Computed values

tetragonal As3Be4Na (P4/mmm) / AM05 (remark: doubtful: the gap is so narrow that the bands may be crossed or inverted) / theoretical electronic band gap: 0.12 eV
rhombohedral Se8V3Zr (R-3m) / r2SCAN+rVV10 / theoretical electronic band gap: 0.00 eV
rhombohedral Al3AsGa4P6 (R3m), -0.5% biaxial strain in the (10-10) plane / hybrid DFT (HSE06) / theoretical electronic band gap: 2.02 eV
cinnabar-type mercury(II) selenide, +3.6% shear strain between [11-20] and [1-100] / r2SCAN+D3(BJ) (remark: doubtful: two programs disagree under rev-vdW-DF2) / theoretical electronic band gap: 1.01 eV; vs observed: unstrained HgSe (F-43m): band gap = 0.0 eV (zero-gap material)
orthorhombic AlCo2Cu2Rh (Imm2) / DFT (r2SCAN) / theoretical electronic band gap: 0.00 eV
GdMnRuGe2 (I-4m2), +1% biaxial strain in the (001) plane / DFT (r2SCAN) / theoretical electronic band gap: 0.00 eV
rhombohedral CdIn2O6Si (R3), R3 order with 65% unlike pairs / hybrid DFT (HSE06) / theoretical electronic band gap: 3.06 eV
monoclinic C4H10F4SiS2 (P21/c) / GW (G0W0 from r2SCAN) / theoretical electronic band gap: 8.49 eV